Computed values

compound, system, method, result
one K atom on free-standing graphene with a divacancy rebuilt as three pentagons and three heptagons, where it lands, r2SCAN+rVV10, Bader charge of K 0.90 e; Hirshfeld moment of K 0.00 μB; net spin moment 0 μB; shortest K-C distance 2.93 Å
"vacancy-compensated Co-doped ZrO2 (monoclinic, P21/c) with 9.38% Co on cation sites and 4.69% vacancies on O sites", "stress-free, one quasi-random Zr29Co3O61 cell", r2SCAN+rVV10, mean static permittivity (at fixed strain) 18.8; lowest principal static permittivity (at fixed strain) 16.5; middle principal static permittivity (at fixed strain) 19.5; highest principal static permittivity (at fixed strain) 20.3